Crystal & Symmetry & Functional & Result \\
\hline
Sc2PdSn & #11 & r2SCAN & Re(ε) at 633 nm -2.0; ε2 at 633 nm 18 \\
Al5Sb3Te3 & #25 & r²SCAN+rVV10 & shear elastic modulus 23.2 GPa; Young modulus 58.6 GPa; Poisson coefficient 0.26; density ρ 4.36 g/cm3; bulk modulus of elasticity 41.3 GPa; universal elastic anisotropy index 0.94 \\
La3CoGa3Si2 & P-62m & r2SCAN & magnitude of the Co quadrupole coupling constant 64.2 MHz; highest nuclear quadrupole resonance frequency of cobalt 13.8 MHz; gallium electric field gradient (Vzz) -7.62 ×10²¹ V/m²; EFG asymmetry (Ga) 0.08; magnitude of the Ga quadrupole coupling constant 31.5 MHz; highest nuclear quadrupole resonance frequency of gallium 15.8 MHz \\
SmPtAs & P63/mmc & r2SCAN & average Bader volume of Sm 17.7 Å^3; average Bader volume of Pt 23.9 Å^3; average Bader volume of As 21.3 Å^3 \\
Mg2FeRh3 & #123 & r2SCAN & density of states at the Fermi energy 0.29 per eV per atom \\
Hf2FeCo2 & #71 & r2SCAN & average Bader volume of Hf 14.4 Å^3; average Bader volume of Fe 14.3 Å^3; average Bader volume of Co 16.3 Å^3 \\
Ba2SrLaS4 & #10 & r²SCAN+rVV10 & ε2 at 0.5 eV excluding the intraband (Drude) term 0.10; ε2 at 0.75 eV excluding the intraband (Drude) term 1.5; ε2 at 1 eV excluding the intraband (Drude) term 0.59; ε2 at 1.25 eV excluding the intraband (Drude) term 0.34; ε2 at 1.5 eV excluding the intraband (Drude) term 0.44; ε2 at 2 eV excluding the intraband (Drude) term 0.51 \\
Mg2CrV3O8 & R-3 & r²SCAN+U & magnetic moment per atom 0.2 μB/atom \\